Computed values

amorphous InGaO_x (In/Ga = 3/1), In atom (bonded to 5 O and 1 H; to 5 O without the defect; 2.09 Å from the defect) at an O vacancy with one H 2.6 Å away (charge -1; as H on metal; the missing O was bonded to 3 In; the metals nearest to the vacant site are In at 1.6 Å, In at 2.2 Å, In at 2.5 Å, In at 2.8 Å and Ga at 3.0 Å) by r2SCAN meta-GGA (remark: not checked against measurements; a learned potential made the glass; it may ionize in a larger cell; metals trap two of the electrons, and in HSE06 such forms are almost never as stable as charge +1; without the cell's charged background, about 0.2 eV higher per unit of positive charge; with the core hole its sign may differ) → ΔE_B(In 1s, initial state) with respect to the pristine-film In average -0.19 eV, In 1s binding energy shift in the initial-state approximation, relative to the same atom without the defect -0.03 eV
a-InGaZnO (In:Ga:Zn = 5:1:3), In atom (bonded to 5 O; to 6 O without the defect; 3.72 Å from the defect) at interstitial H (charge -1; as a hydroxyl; nearest metals Zn at 2.3 Å, In at 2.6 Å, Ga at 2.8 Å, In at 2.9 Å and Zn at 3.0 Å) by r2SCAN meta-GGA (remark: not checked against measurements; a learned potential made the glass; it may ionize in a larger cell; metals trap two of the electrons, and in HSE06 such forms are almost never as stable as charge +1; without the cell's charged background, about 0.2 eV higher per unit of positive charge; with the core hole its sign may differ) → ΔE_B(In 1s, initial state) with respect to the pristine-film In average 0.06 eV, In 1s binding energy shift in the initial-state approximation, relative to the same atom without the defect 0.10 eV
amorphous InZnO_x (In/Zn = 2/1), In atom (bonded to 5 O and 1 H; to 6 O without the defect; 1.88 Å from the defect) at an O vacancy holding two H (charge 0; as two H on metals; the missing O was bonded to 2 In and 2 Zn; nearest metals Zn at 2.1 Å, In at 2.3 Å, In at 2.5 Å, In at 3.0 Å and Zn at 3.3 Å) by r2SCAN meta-GGA (remark: not checked against measurements; a learned potential made the glass; includes a lasting rearrangement of the glass; with the core hole its sign may differ) → ΔE_B(In 1s, initial state) with respect to the pristine-film In average 0.06 eV, In 1s binding energy shift in the initial-state approximation, relative to the same atom without the defect -0.05 eV
amorphous In2O3, In atom (bonded to 6 O; 3.95 Å from the defect) at an O vacancy with one H 3.3 Å away (charge -1; as H on metal; the missing O was bonded to 3 In; the metals nearest to the vacant site are In at 1.4 Å, In at 1.9 Å, In at 2.3 Å, In at 3.1 Å and In at 3.8 Å) by r2SCAN meta-GGA (remark: not checked against measurements; a learned potential made the glass; metals trap two of the electrons, and in HSE06 such forms are almost never as stable as charge +1; without the cell's charged background, about 0.2 eV higher per unit of positive charge; with the core hole its sign may differ) → ΔE_B(In 1s, initial state) with respect to the pristine-film In average -0.08 eV, In 1s binding energy shift in the initial-state approximation, relative to the same atom without the defect 0.13 eV
a-InGaZnO (In:Ga:Zn = 3:2:1), In atom (bonded to 5 O; 3.42 Å from the defect) at an O vacancy (charge +2; the missing O was bonded to 1 In and 2 Ga; nearest metals Ga at 1.7 Å, In at 2.4 Å, Ga at 2.9 Å, Ga at 3.0 Å and In at 3.4 Å) by r2SCAN meta-GGA (remark: not checked against measurements; a learned potential made the glass; includes a lasting rearrangement of the glass; without the cell's charged background, about 0.2 eV higher per unit of positive charge; with the core hole its sign may differ) → ΔE_B(In 1s, initial state) with respect to the pristine-film In average 0.02 eV, In 1s binding energy shift in the initial-state approximation, relative to the same atom without the defect 0.05 eV
amorphous InZnO_x (In/Zn = 5/1), In atom (bonded to 6 O; 2.09 Å from the defect) at an O vacancy (charge +2; the missing O was bonded to 3 In; nearest metals In at 1.9 Å, In at 2.1 Å, In at 3.0 Å, In at 3.6 Å and In at 3.7 Å) by r2SCAN meta-GGA (remark: not checked against measurements; a learned potential made the glass; includes a lasting rearrangement of the glass; without the cell's charged background, about 0.2 eV higher per unit of positive charge; with the core hole its sign may differ) → ΔE_B(In 1s, initial state) with respect to the pristine-film In average -0.05 eV, In 1s binding energy shift in the initial-state approximation, relative to the same atom without the defect 0.11 eV
melt-quenched amorphous InGaZnO₄ (quench rate 270 K/ps), In atom (bonded to 5 O; to 6 O without the defect; 3.43 Å from the defect) at an O vacancy holding one H (charge -1; as H on metal; the missing O was bonded to 1 In, 1 Ga and 2 Zn; nearest metals Ga at 1.7 Å, Zn at 1.9 Å, In at 2.1 Å, Zn at 2.2 Å and Zn at 3.4 Å) by r2SCAN meta-GGA (remark: not checked against measurements; a learned potential made the glass; metals trap two of the electrons, and in HSE06 such forms are almost never as stable as charge +1; without the cell's charged background, about 0.2 eV higher per unit of positive charge; with the core hole its sign may differ) → ΔE_B(In 1s, initial state) with respect to the pristine-film In average -0.06 eV, In 1s binding energy shift in the initial-state approximation, relative to the same atom without the defect -0.01 eV
a-InGaZnO (In:Ga:Zn = 2:3:1), In atom (bonded to 5 O; to 6 O without the defect; 2.53 Å from the defect) at an O vacancy (charge +2; the missing O was bonded to 2 In and 2 Ga; nearest metals Ga at 2.2 Å, In at 2.4 Å, In at 2.5 Å, Ga at 3.0 Å and Ga at 3.3 Å) by r2SCAN meta-GGA (remark: not checked against measurements; a learned potential made the glass; without the cell's charged background, about 0.2 eV higher per unit of positive charge; with the core hole its sign may differ) → ΔE_B(In 1s, initial state) with respect to the pristine-film In average 0.32 eV, In 1s binding energy shift in the initial-state approximation, relative to the same atom without the defect 0.21 eV